DFT-PBE predicts that the neutral O vacancy (next to 1 Al, 2 Ga and 3 Li) in Al2GaLi3O6 in C2/m, No. 12 (36-atom supercell, referenced to the pure elements) (remark: doubtful: it includes the strain energy of another functional's geometry) has a defect formation energy of 5.1 eV.
PBE+D3(BJ) predicts that the neutral W vacancy in ordered W0.5Mo0.5STe in P3m1, No. 156 (24-atom supercell, referenced to the pure elements) has a defect formation energy of 3.4 eV.
PBE+D3(BJ) gives the neutral N vacancy (site 2 of 8) in ordered Si2.5Ge0.5N4 in Pm, No. 6 (28-atom supercell, referenced to the pure elements) (remark: doubtful: it includes the strain energy of another functional's geometry) a defect formation energy of 5.2 eV.
SevenNet-l3i5 (machine-learned potential) gives the neutral In vacancy (site 3 of 3) in ordered In0.5Al0.5N in Cm, No. 8 (36-atom supercell, referenced to the pure elements) a defect formation energy of 5.9 eV.
PBE+D3(BJ) gives a neutral Sn-on-V antisite in VSnSe4 in P2/m (24-atom cell, from the pure elements) a defect formation energy of 1.1 eV.
DFT-PBEsol gives the neutral Se vacancy (site 5 of 5) in Cd6Se5Te in P1, No. 1 (24-atom supercell, referenced to the pure elements) a defect formation energy of 2.7 eV.
DFT (LDA) predicts that a neutral Ti vacancy (site 2 of 2) in HfTi3N4 in R-3m (32-atom cell, from the pure elements) (remark: doubtful: it includes the strain energy of another functional's geometry) has a defect formation energy of 4.7 eV.
r²SCAN+rVV10 predicts that neutral antisite Al on the Mg sublattice in AlMgMo4 in C2/m, No. 12 (36-atom supercell, referenced to the pure elements) (remark: doubtful: it includes the strain energy of another functional's geometry) has a defect formation energy of -1.5 eV.
PET-OMat-S (machine-learned potential) gives a neutral native N interstitial in zinc blende GaN (Ga-rich case, periodic cell with 32 atoms) a defect formation energy of 5.3 eV.
PET-OMat-S (machine-learned potential) predicts that the neutral Zr vacancy in α-SiZr (Zr-rich case, periodic cell with 32 atoms) has a defect formation energy of 3.7 eV.
DFT-PBEsol gives neutral antisite Ni on the Co sublattice (site 2 of 2) in Co3NiSi8 in Cmmm, No. 65 (24-atom supercell, referenced to the pure elements) a defect formation energy of 0.2 eV.
DFT-PBE gives the neutral N vacancy in rock salt NZr (N-rich case, periodic cell with 32 atoms) a defect formation energy of 3.1 eV.
DFT-PBEsol gives the neutral Ti vacancy in tetragonal O4TiZn2 (28-atom supercell, referenced to the pure elements) a defect formation energy of 13.5 eV.
DFT-PBEsol predicts that neutral antisite As on the P sublattice in ordered InP0.5As0.5 in P-4m2, No. 115 (32-atom supercell, referenced to the pure elements) (remark: doubtful) has a defect formation energy of 0.0 eV.
MACE-MPA-0+D3(BJ) (machine-learned potential) gives neutral antisite Ga on the In sublattice (site 3 of 3) in ordered In0.5Ga0.5Se in P3m1, No. 156 (36-atom supercell, referenced to the pure elements) a defect formation energy of -0.3 eV.
DFT-PBEsol gives a neutral native In interstitial in BaIn4 in I4/mmm, No. 139 (Ba-rich case, periodic cell with 25 atoms) a defect formation energy of 2.8 eV.
PBE+D3(BJ) gives a neutral native Nb interstitial in NbSe2 in P63/mmc, No. 194 (Nb-rich case, periodic cell with 36 atoms) a defect formation energy of -0.6 eV.
SevenNet-l3i5 (machine-learned potential) predicts that neutral interstitial Li in ordered Sn0.5Ge0.25Si0.25O2 in C2, No. 5 (24-atom supercell, referenced to the pure elements) has a defect formation energy of -2.6 eV.
DFT-PBEsol gives neutral interstitial N in Al3Cu2 in P-1, No. 2 (Cu-rich case, periodic cell with 35 atoms) a defect formation energy of -0.8 eV.
LAK predicts that a neutral C interstitial in TaW3Si8 in P4/mmm (24-atom cell, from the pure elements) (remark: doubtful: it includes the strain energy of another functional's geometry) has a defect formation energy of 4.2 eV.
SevenNet-l3i5 (machine-learned potential) predicts that a neutral O vacancy (site 1 of 3) in alpha-BiB3O6 in C2 (30-atom cell, from the pure elements) has a defect formation energy of 5.8 eV.
DFT-PBEsol predicts that a neutral native Mn interstitial in Mn2O7V2 in C2/m, No. 12 (33-atom supercell, referenced to the pure elements) has a defect formation energy of 1.7 eV.
DFT-PBEsol gives the neutral N vacancy (next to 2 Sc and 4 Y) in InN5Sc2Y2 in C2/m, No. 12 (30-atom supercell, referenced to the pure elements) a defect formation energy of 3.8 eV.
LAK gives a neutral H interstitial in NaAg2 in Fd-3m (24-atom cell, Na-rich) (remark: doubtful: it includes the strain energy of another functional's geometry) a defect formation energy of 0.6 eV.